DFT (PBE) predicts that trigonal ZnMgO2 (P3m1) (biaxial ε∥ = +1.5%, (0001) plane) (remark: without LO-TO splitting) has a top zone-centre optical mode of 504 cm^-1.
GW (G0W0@PBE) gives tetragonal Si2GeSn (P-4m2) (uniaxial ε_[001] = -3%, ε⊥ = 0) a calculated band gap Eg of 0.49 eV.